1. MgAgSn (I4/mmm, No. 139): r²SCAN plasma frequency 7.74 eV, rms Fermi velocity 11.8 ×10⁵ m/s, resistivity times mean free path 10.6 ×10⁻¹⁶ Ω m², lowest plasma frequency 7.06 eV, highest plasma frequency 8.07 eV, resistivity times mean free path along best axis 9.75 ×10⁻¹⁶ Ω m²
2. La6Zn7 (R-3m): r²SCAN plasma frequency 3.01 eV, rms Fermi velocity 3.08 ×10⁵ m/s, resistivity times mean free path 18.3 ×10⁻¹⁶ Ω m², lowest plasma frequency 2.88 eV, highest plasma frequency 3.07 eV, resistivity times mean free path along best axis 18.3 ×10⁻¹⁶ Ω m²
3. ScPdAs (P-62m): r²SCAN plasma frequency 1.40 eV, rms Fermi velocity 3.25 ×10⁵ m/s, resistivity times mean free path 87.6 ×10⁻¹⁶ Ω m², lowest plasma frequency 1.09 eV, highest plasma frequency 1.88 eV, resistivity times mean free path along best axis 53.1 ×10⁻¹⁶ Ω m²
4. FeCu2Al3 (P4/mmm, No. 123): r²SCAN plasma frequency 4.92 eV, rms Fermi velocity 8.22 ×10⁵ m/s, resistivity times mean free path 17.6 ×10⁻¹⁶ Ω m², lowest plasma frequency 2.89 eV, highest plasma frequency 5.67 eV, resistivity times mean free path along best axis 13.5 ×10⁻¹⁶ Ω m²
5. CrNiAs (Pnma, No. 62): r²SCAN plasma frequency 2.06 eV, rms Fermi velocity 3.37 ×10⁵ m/s, resistivity times mean free path 41.5 ×10⁻¹⁶ Ω m², lowest plasma frequency 1.85 eV, highest plasma frequency 2.27 eV, resistivity times mean free path along best axis 34.4 ×10⁻¹⁶ Ω m²
6. Mg2MnPd8 (C2/m, No. 12): r²SCAN plasma frequency 3.23 eV, rms Fermi velocity 3.57 ×10⁵ m/s, resistivity times mean free path 20.8 ×10⁻¹⁶ Ω m², lowest plasma frequency 2.97 eV, highest plasma frequency 3.56 eV, resistivity times mean free path along best axis 17.5 ×10⁻¹⁶ Ω m²
7. Ba6Pt3Bi (P2_1/m, No. 11): r²SCAN plasma frequency 1.40 eV, rms Fermi velocity 2.47 ×10⁵ m/s, resistivity times mean free path 66.1 ×10⁻¹⁶ Ω m², lowest plasma frequency 1.14 eV, highest plasma frequency 1.70 eV, resistivity times mean free path along best axis 45.8 ×10⁻¹⁶ Ω m²
8. MoNiRu2 (P4/mmm, No. 123): r²SCAN plasma frequency 6.00 eV, rms Fermi velocity 5.70 ×10⁵ m/s, resistivity times mean free path 8.47 ×10⁻¹⁶ Ω m², lowest plasma frequency 5.67 eV, highest plasma frequency 6.16 eV, resistivity times mean free path along best axis 7.91 ×10⁻¹⁶ Ω m²
9. Mo5CrSi2 (P-4m2, No. 115): r²SCAN plasma frequency 5.19 eV, rms Fermi velocity 5.55 ×10⁵ m/s, resistivity times mean free path 10.3 ×10⁻¹⁶ Ω m², lowest plasma frequency 5.12 eV, highest plasma frequency 5.33 eV, resistivity times mean free path along best axis 9.86 ×10⁻¹⁶ Ω m²
10. ScCu2Zn (P6_3/mmc, No. 194): r²SCAN plasma frequency 5.09 eV, rms Fermi velocity 4.82 ×10⁵ m/s, resistivity times mean free path 10.4 ×10⁻¹⁶ Ω m², lowest plasma frequency 4.14 eV, highest plasma frequency 5.51 eV, resistivity times mean free path along best axis 9.44 ×10⁻¹⁶ Ω m²
11. Pd2Au5Al (Pbam): r²SCAN plasma frequency 5.19 eV, rms Fermi velocity 8.10 ×10⁵ m/s, resistivity times mean free path 16.0 ×10⁻¹⁶ Ω m², lowest plasma frequency 4.70 eV, highest plasma frequency 5.77 eV, resistivity times mean free path along best axis 13.2 ×10⁻¹⁶ Ω m²
12. Zr3VFe4 (P4/mmm, No. 123): r²SCAN plasma frequency 4.78 eV, rms Fermi velocity 4.41 ×10⁵ m/s, resistivity times mean free path 10.4 ×10⁻¹⁶ Ω m², lowest plasma frequency 4.09 eV, highest plasma frequency 5.09 eV, resistivity times mean free path along best axis 9.11 ×10⁻¹⁶ Ω m²
13. NiPt8 (I4/mmm, No. 139): r²SCAN plasma frequency 6.33 eV, rms Fermi velocity 4.71 ×10⁵ m/s, resistivity times mean free path 6.58 ×10⁻¹⁶ Ω m², lowest plasma frequency 6.24 eV, highest plasma frequency 6.52 eV, resistivity times mean free path along best axis 6.28 ×10⁻¹⁶ Ω m²
14. Cu6As (R-3m, No. 166): r²SCAN plasma frequency 6.38 eV, rms Fermi velocity 8.86 ×10⁵ m/s, resistivity times mean free path 11.1 ×10⁻¹⁶ Ω m², lowest plasma frequency 6.35 eV, highest plasma frequency 6.40 eV, resistivity times mean free path along best axis 10.9 ×10⁻¹⁶ Ω m²
15. CaYAu2 (P4/mmm, No. 123): r²SCAN plasma frequency 6.05 eV, rms Fermi velocity 7.17 ×10⁵ m/s, resistivity times mean free path 10.3 ×10⁻¹⁶ Ω m², lowest plasma frequency 6.02 eV, highest plasma frequency 6.11 eV, resistivity times mean free path along best axis 10.1 ×10⁻¹⁶ Ω m²
16. YSc3 (Imm2): r²SCAN plasma frequency 2.67 eV, rms Fermi velocity 2.97 ×10⁵ m/s, resistivity times mean free path 21.4 ×10⁻¹⁶ Ω m², lowest plasma frequency 2.33 eV, highest plasma frequency 3.09 eV, resistivity times mean free path along best axis 16.2 ×10⁻¹⁶ Ω m²
17. Ba3Ag3Al8 (Immm, No. 71): r²SCAN plasma frequency 2.90 eV, rms Fermi velocity 5.07 ×10⁵ m/s, resistivity times mean free path 31.2 ×10⁻¹⁶ Ω m², lowest plasma frequency 2.83 eV, highest plasma frequency 3.02 eV, resistivity times mean free path along best axis 27.8 ×10⁻¹⁶ Ω m²
18. Nb3W13 (Amm2, No. 38): r²SCAN plasma frequency 6.33 eV, rms Fermi velocity 8.26 ×10⁵ m/s, resistivity times mean free path 11.5 ×10⁻¹⁶ Ω m², lowest plasma frequency 6.30 eV, highest plasma frequency 6.34 eV, resistivity times mean free path along best axis 11.4 ×10⁻¹⁶ Ω m²
19. BaNiSn (P2_1/c, No. 14): r²SCAN plasma frequency 1.58 eV, rms Fermi velocity 2.91 ×10⁵ m/s, resistivity times mean free path 61.5 ×10⁻¹⁶ Ω m², lowest plasma frequency 1.39 eV, highest plasma frequency 1.86 eV, resistivity times mean free path along best axis 47.3 ×10⁻¹⁶ Ω m²
20. LaPdPtAl (R3m, No. 160): r²SCAN plasma frequency 5.06 eV, rms Fermi velocity 6.03 ×10⁵ m/s, resistivity times mean free path 12.7 ×10⁻¹⁶ Ω m², lowest plasma frequency 3.99 eV, highest plasma frequency 5.52 eV, resistivity times mean free path along best axis 11.3 ×10⁻¹⁶ Ω m²
21. RbYAuTe3 (Cmcm, No. 63): r2SCAN+rVV10 plasma frequency 2.12 eV, rms Fermi velocity 3.55 ×10⁵ m/s, resistivity times mean free path 45.3 ×10⁻¹⁶ Ω m², lowest plasma frequency 0.40 eV, highest plasma frequency 2.64 eV, resistivity times mean free path along best axis 27.2 ×10⁻¹⁶ Ω m²
22. WNi9Al2 (P4/mmm, No. 123): r²SCAN plasma frequency 2.29 eV, rms Fermi velocity 3.30 ×10⁵ m/s, resistivity times mean free path 35.4 ×10⁻¹⁶ Ω m², lowest plasma frequency 1.57 eV, highest plasma frequency 2.57 eV, resistivity times mean free path along best axis 28.3 ×10⁻¹⁶ Ω m²
23. Li2Mg3Pt2Ga (P-4m2, No. 115): r²SCAN plasma frequency 5.85 eV, rms Fermi velocity 8.02 ×10⁵ m/s, resistivity times mean free path 12.2 ×10⁻¹⁶ Ω m², lowest plasma frequency 5.10 eV, highest plasma frequency 6.19 eV, resistivity times mean free path along best axis 10.8 ×10⁻¹⁶ Ω m²
24. Gd2Pt4ZnSi3 (P-4m2, No. 115): r²SCAN plasma frequency 3.90 eV, rms Fermi velocity 4.81 ×10⁵ m/s, resistivity times mean free path 16.2 ×10⁻¹⁶ Ω m², lowest plasma frequency 2.66 eV, highest plasma frequency 4.40 eV, resistivity times mean free path along best axis 13.0 ×10⁻¹⁶ Ω m²
25. Co2FeSi (Fm-3m): r²SCAN plasma frequency 6.30 eV, rms Fermi velocity 9.98 ×10⁵ m/s, resistivity times mean free path 13.0 ×10⁻¹⁶ Ω m², spin polarisation of current 98 %
26. YZn11Si (C2/m): r²SCAN plasma frequency 5.12 eV, rms Fermi velocity 8.14 ×10⁵ m/s, resistivity times mean free path 16.7 ×10⁻¹⁶ Ω m², lowest plasma frequency 4.50 eV, highest plasma frequency 5.96 eV, resistivity times mean free path along best axis 13.3 ×10⁻¹⁶ Ω m²
27. Mg2MnPd9 (P4/mmm, No. 123): r²SCAN plasma frequency 4.57 eV, rms Fermi velocity 3.56 ×10⁵ m/s, resistivity times mean free path 10.4 ×10⁻¹⁶ Ω m², lowest plasma frequency 4.09 eV, highest plasma frequency 4.80 eV, resistivity times mean free path along best axis 9.67 ×10⁻¹⁶ Ω m²
28. La3Co7Ni2 (R-3m): r²SCAN plasma frequency 1.51 eV, rms Fermi velocity 2.23 ×10⁵ m/s, resistivity times mean free path 53.0 ×10⁻¹⁶ Ω m², lowest plasma frequency 0.78 eV, highest plasma frequency 1.77 eV, resistivity times mean free path along best axis 39.8 ×10⁻¹⁶ Ω m²
29. WMoNiP3 (C2/m): r²SCAN plasma frequency 2.60 eV, rms Fermi velocity 2.97 ×10⁵ m/s, resistivity times mean free path 23.3 ×10⁻¹⁶ Ω m², lowest plasma frequency 2.22 eV, highest plasma frequency 3.02 eV, resistivity times mean free path along best axis 18.1 ×10⁻¹⁶ Ω m²
30. V5GaSi2 (I4/mcm): r²SCAN plasma frequency 2.39 eV, rms Fermi velocity 2.69 ×10⁵ m/s, resistivity times mean free path 24.2 ×10⁻¹⁶ Ω m², lowest plasma frequency 2.30 eV, highest plasma frequency 2.57 eV, resistivity times mean free path along best axis 21.4 ×10⁻¹⁶ Ω m²
31. Ba2HfIrO6 (R-3m, No. 166): r²SCAN plasma frequency 0.97 eV, rms Fermi velocity 1.23 ×10⁵ m/s, resistivity times mean free path 71.8 ×10⁻¹⁶ Ω m², lowest plasma frequency 0.75 eV, highest plasma frequency 1.05 eV, resistivity times mean free path along best axis 61.5 ×10⁻¹⁶ Ω m²
32. Ba3Au2In7 (R-3m, No. 166): r²SCAN plasma frequency 4.37 eV, rms Fermi velocity 6.49 ×10⁵ m/s, resistivity times mean free path 18.0 ×10⁻¹⁶ Ω m², lowest plasma frequency 4.08 eV, highest plasma frequency 4.52 eV, resistivity times mean free path along best axis 17.1 ×10⁻¹⁶ Ω m²